{"formula": "O-O dimer formed by self-trapped holes (peroxide, defect charge +2) in an amorphous oxide with cation ratio In:Ga:Zn = 5:1:3", "case": "averaged over sites at the VBM, EF = EC, relative to the pristine film", "xc": "HISS", "remark": "a learned potential made the glass; not checked against measurements, and a related check on crystals missed", "E_f (q = +2) [eV]": 3.40}
{"formula": "monoclinic hafnium oxide", "sg": "No. 14", "case": "B_i migration, path: the lowest for long-range travel along one line, charge +3", "xc": "HSE06 hybrid DFT", "remark": "a rival form or path lies close; not checked against measurements", "pressure derivative of the migration barrier, dE_m/dP [Å³]": -5.4, "biaxial strain sensitivity of the activation energy for migration, (001) plane, tension positive [meV/%]": -107, "strain derivative of the migration barrier for uniaxial stress along [100] (tensile strain positive) [meV/%]": 39}
{"formula": "the aqueous reaction H2O + Ge(OH)(GeH3)(SiH3)2 → GeH4 + Ge(OH)2(SiH3)2", "case": "undissociated molecules at 1 mol/L in pure water, no explicit solvent", "xc": "PBE0-D3(BJ)/SMD//B3LYP-D4", "remark": "checked against only a few measurements", "ΔG of reaction (25 °C) [kJ/mol]": 5.2}
{"formula": "reaction SnBrI(g) + e⁻ → SnI⁺(g) + Br(g) + 2e⁻", "xc": "B2GP-PLYP-D3(BJ)//ωB97X-D3(BJ)", "remark": "not checked against measurements", "thermochemical onset at 0 K [eV]": 10.24}
{"formula": "amorphous InGaZnO_x (In/Ga/Zn molar ratio 2/2/1)", "case": "O atom (bonded to 2 In and 1 Zn; 3.06 Å from the defect) at interstitial H (charge -1; as H on metal; nearest metals Zn at 1.6 Å, In at 2.3 Å, In at 2.6 Å, Ga at 3.4 Å and In at 3.6 Å)", "xc": "r2SCAN meta-GGA", "remark": "not checked against measurements; a learned potential made the glass; usually not the lowest form at this charge; without the cell's charged background, about 0.2 eV higher per unit of positive charge; with the core hole its sign may differ", "O 1s binding energy shift without final-state effects, relative to the O average in the defect-free film [eV]": -0.19, "initial-state chemical shift of the O 1s XPS binding energy from the same atom's defect-free value [eV]": 0.08}
{"formula": "Si(111), with one H on each top Si atom", "case": "ordered monolayer of the alkene C20H40 (Si-H* + R-CH=CH2 → Si-CH2CH2R*, R = octadecyl), 5.21 molecules per nm², 2 per cell", "xc": "BEEF-vdW on rev-vdW-DF2 geometries", "remark": "not checked against measurements", "SAM formation energy per molecule vs the unfunctionalized surface and gas-phase precursor (negative if exothermic) [eV]": -0.47}
{"formula": "O vacancy with added N near the amorphous Al2O3/amorphous InGaZnO4 interface", "case": "depth in a-Al2O3 = 0.4 Å, relative to interface 2", "xc": "HISS", "remark": "one site in one model; includes a wider rearrangement of the stack; an unsure charge correction; a lower structure may be missing; not checked against measurements", "DFT reaction energy of passivation against N2 molecules, EF at mid-gap in amorphous InGaZnO4 (negative values exothermic) [eV]": 1.29, "reaction energy for passivating the defect with NH3 and liberating 3/2 H2, Fermi level at the middle of the amorphous InGaZnO4 band gap (exothermic negative) [eV]": 2.52}
{"formula": "InGaZnO4 (amorphous, quench rate = 3 K/ps)", "case": "O atom (bonded to 3 In; to 3 In and 1 Zn without the defect; 2.19 Å from the defect) at an O vacancy (charge +2; the missing O was bonded to 2 In, 1 Ga and 1 Zn; nearest metals In at 2.0 Å, Zn at 2.1 Å, Ga at 2.3 Å, In at 2.8 Å and In at 2.8 Å)", "xc": "r2SCAN meta-GGA", "remark": "such values missed their lab check; a learned potential made the glass; includes a lasting rearrangement of the glass", "¹⁷O quadrupolar coupling constant C_Q [MHz]": 5.24, "quadrupolar asymmetry parameter ηQ": 0.23}
{"formula": "oxygen vacancy near the a-Al2O3/a-InGaZn4O7 interface", "case": "5.1 Å deep in the a-Al2O3 layer measured from interface 2, bonded to 3 Al", "xc": "HSE06 hybrid DFT", "remark": "one site in one model; one charge is only metastable; a lower structure may be missing; this method missed its lab check; includes rebonding", "E − EV of amorphous InGaZn4O7 for the vertical +1 → +2 transition [eV]": 1.53, "Franck-Condon shift in the final state of the +1 → +2 charge transition [eV]": 2.98, "ΔQ (+2/+1) [amu^½ Å]": 9.1}
{"formula": "reaction Co(acac)2* → Co(CH3C(O)CHC(CH2)O)(acac)* + H* on Co/Si-terminated CoSi(100)", "case": "acac: acetylacetonate", "xc": "harmonic transition-state theory on rev-vdW-DF2", "remark": "this method missed its lab check on barriers", "log10 of the forward rate constant in s⁻¹ at 200 °C": 6.0, "log10 of the forward rate constant in s⁻¹ at 300 °C": 6.9, "log10 of the forward rate constant in s⁻¹ at 400 °C": 7.6, "log10 of the site-normalized backward rate constant in s⁻¹ at unit coverages, 300 °C": 9.9, "log10 of the fraction of gas-phase collisions with the surface that lead to reaction at 300 °C": 0.0}
{"formula": "cleavage of oxygen from surface-bound CO2, with CO and O both staying adsorbed, on tetragonal MoSi2(112) terminated by silicon", "xc": "RPBE//rev-vdW-DF2", "Ea from the adsorbed reactant [eV]": 0.61, "energy of the activated complex relative to the reactant in the gas phase [eV]": 0.49}
{"formula": "zinc-blende GaAs", "sg": "F-43m", "case": "N on As's site next to a vacancy of As, charge -1, atom: As with 4 Ga at 2.43 to 2.54 Å, 3.9 Å from the defect", "xc": "r2SCAN meta-GGA", "QTAIM atomic charge of As in the ground state [e]": -0.68, "change in As Bader charge relative to the perfect crystal [e]": -0.01}
{"formula": "[Sb(OH)4]⁻ + C3H4O4 = [Sb(C3H2O4)(OH)2(H2O)]⁻ + H2O (aqueous)", "case": "ligand, in any protonation state: malonate", "xc": "ωB97M-V/SMD//B3LYP-D4 with 12 explicit outer waters plus a DLPNO-CCSD(T) correction found without them", "remark": "not checked against measurements, and ωB97M-V/SMD's mean absolute error on binding constants is 1.8 log units", "log K at 25 °C": 9.4}
{"formula": "gas-phase ion-pair formation e⁻ + SiF(NMe2) → Si(NMe2)⁺ + F⁻ + e⁻", "xc": "PBE0-D3(BJ)//ωB97X-D3(BJ)", "remark": "not checked against measurements", "thermochemical onset at 0 K [eV]": 9.43}
{"formula": "ZrCo3B2", "sg": "R-3m", "xc": "r2SCAN meta-GGA", "lattice parameter a (hexagonal setting) [angstrom]": 8.343, "c (hexagonal axes) [angstrom]": 8.994}
{"formula": "amorphous In-Ga-Zn oxide (In:Ga:Zn = 2:1:1)", "case": "Zn atom (bonded to 4 O; 3.08 Å from the defect) at an O vacancy holding one H (charge +1; as H on metal; the missing O was bonded to 1 In and 2 Ga; nearest metals In at 1.9 Å, Ga at 2.4 Å, Ga at 2.7 Å, Zn at 3.2 Å and Zn at 3.3 Å)", "xc": "HSE06 on r2SCAN geometries", "remark": "such values missed their lab check; a learned potential made the glass", "⁶⁷Zn quadrupole coupling C_Q (eQV_zz/h) [MHz]": 34.5}